First-principles data

A C atom (in C8H19HfO3; bonded to 3 H and C; one of 6 alike) of the adsorbed product of the step O-Hf(OtBu)3* + H2O → O-Hf(OH)(OtBu)2* + tBuOH (earlier: Hf(OtBu)4 binds at O-H and loses OtBu as tBuOH) on hydroxylated monoclinic HfO2(-111), with 2.3 terminal OH and 2.3 bridging OH per nm² (coverage 0.76 per nm²) was studied in HSE06 ΔSCF on r2SCAN+rVV10 geometries (remark: not checked against measurements; the product may have lower forms), where its core-level C 1s binding-energy shift (relative to C bonded to 3 H and C in gaseous Hf(OtBu)4) equals 0.30 eV.